DFT results

1. aqueous [Co(C2H4NO2)3]⁻ ion, octahedral, quartet, ligand bound by 3 amine N and 3 carboxyl O; ligand, in any protonation state: glycinate: ωB97M-V/SMD//B3LYP-D4 with no outer waters highest occupied MO energy -8.643 eV, LUMO level (possibly a diffuse orbital) 0.899 eV, Gibbs energy of solvation in a continuum solvent -365.4 kJ/mol, dipole moment about the center of mass 12.89 D
2. [Pb(C2H4NO2)(OH)(H2O)] species in an aqueous medium, distorted seesaw, singlet, ligand bound by 1 amine N and 1 carboxyl O; ligand, in any protonation state: glycinate: ωB97M-V/SMD//B3LYP-D4 with no outer waters highest occupied MO energy -9.529 eV, LUMO level (possibly a diffuse orbital) 0.782 eV, Gibbs energy of solvation in a continuum solvent -188.3 kJ/mol, magnitude of the dipole moment 15.29 D
3. aqueous [Ga(C2H3N3)2(OH)(H2O)3]²⁺, octahedral, singlet, ligand bound by 2 ring N, protonated at ring N ×2; ligand, in any protonation state: 1,2,4-triazole: ωB97M-V/SMD//B3LYP-D4 with no outer waters highest occupied MO energy -10.780 eV, LUMO level (possibly a diffuse orbital) 0.463 eV, Gibbs energy of solvation in a continuum solvent -771.2 kJ/mol, dipole moment about the center of mass 3.01 D
4. [Sn(C2H3N3)2(H2O)3]2+ (solvent: water), roughly square pyramidal, singlet, ligand bound by 2 ring N, protonated at ring N ×2; ligand, in any protonation state: 1,2,4-triazole: ωB97M-V/SMD//B3LYP-D4 with no outer waters highest occupied MO energy -9.912 eV, LUMO level (possibly a diffuse orbital) 0.625 eV, Gibbs energy of solvation in a continuum solvent -729.1 kJ/mol, dipole moment about the center of mass 7.52 D
5. aqueous species Ga(NH2OH)3(H2O)3³⁺, octahedral, singlet, ligand bound by 3 O on N, protonated at amine N ×3; ligand, in any protonation state: hydroxylamine: ωB97M-V/SMD//B3LYP-D4 with no outer waters highest occupied MO energy -11.457 eV, LUMO level (possibly a diffuse orbital) 0.280 eV, Gibbs energy of solvation in a continuum solvent -1767.0 kJ/mol, dipole moment about the center of mass 5.19 D
6. [Ce(HO2)(O2)(H2O)5]⁺ dissolved in water, roughly capped square antiprismatic, singlet, ligand bound by 3 O and 1 OH, protonated at coordinated O; ligand, in any protonation state: peroxide: ωB97M-V/SMD//B3LYP-D4 with no outer waters highest occupied MO energy -8.957 eV, LUMO level (possibly a diffuse orbital) -0.464 eV, Gibbs energy of solvation in a continuum solvent -459.9 kJ/mol, dipole moment about the center of mass 13.40 D
7. aqueous [CrF3(H2O)2]⁻ ion, square pyramidal, quintet: ωB97M-V/SMD//B3LYP-D4 with no outer waters highest occupied MO energy -7.499 eV, LUMO level (possibly a diffuse orbital) 0.590 eV, Gibbs energy of solvation in a continuum solvent -385.7 kJ/mol, dipole moment about the center of mass 13.40 D
8. [Pb(C2O4)2]²⁻ anion in water, distorted pyramidal, with the ion at the apex, singlet, ligand bound by 4 carboxyl O; ligand, in any protonation state: oxalate: ωB97M-V/SMD//B3LYP-D4 with no outer waters highest occupied MO energy -9.481 eV, LUMO level (possibly a diffuse orbital) 0.854 eV, Gibbs energy of solvation in a continuum solvent -812.2 kJ/mol, dipole moment about the center of mass 23.41 D